DFT results

compound; symmetry; system; method; DOS near EF (about ±0.2 eV) [states/eV per atom]
orthorhombic intermetallic Pd₂Pt; Cmcm; at 8 GPa; GGA-PBE; 1.776